Computed values

- TlCeGeS4 (P-1): HSE theoretical minimum direct energy gap 2.99 eV
- triclinic C<sub>16</sub>H<sub>13</sub>N<sub>3</sub> (No. 2): r2SCAN+rVV10 conduction-band effective mass 14.00 m0
- monoclinic La<sub>2</sub>O<sub>4</sub>Zn (No. 12): r²SCAN average Bader charge of La 2.12 e, average Bader charge of Zn 1.18 e, average Bader charge of O -1.36 e
- orthorhombic Br<sub>6</sub>FeRb<sub>2</sub>Sn (No. 71): HSE largest absolute integrated magnetization in any Fe atomic sphere 3.60 μ_B
- ZnBe2Te3 (Cc): r²SCAN average Bader charge of Zn 0.58 e, average Bader charge of Be 1.55 e, average Bader charge of Te -1.23 e
- monoclinic C<sub>5</sub>H<sub>6</sub>LiN<sub>3</sub>O<sub>3</sub> (No. 14): r2SCAN+rVV10 electron density-of-states effective mass 10 m0, effective DOS N<sub>c</sub> (T = 300 K) 8.1e+20 cm^-3, energy separation to the next conduction band 0.00 eV, hole mass 22 m0, density of states effective mass of holes 20 m0, valence-band effective DOS at room temperature 2.3e+21 cm^-3
- monoclinic Ac<sub>2</sub>Cs<sub>3</sub>O<sub>6</sub>Y (No. 12): r²SCAN first-neighbor distance r(Y–O) 2.35 Å, first-neighbor distance r(Ac–O) 2.55 Å, first-neighbor distance r(Cs–O) 3.08 Å
- orthorhombic AgCrF<sub>8</sub>Li<sub>2</sub> (No. 65): r2SCAN+U principal EFG component V<sub>zz</sub> at the Cr site -9.46 ×10²¹ V/m², EFG asymmetry parameter η at the Cr site 0.54, Cr NQCC (absolute value) 34.3 MHz, highest Cr NQR frequency 18.0 MHz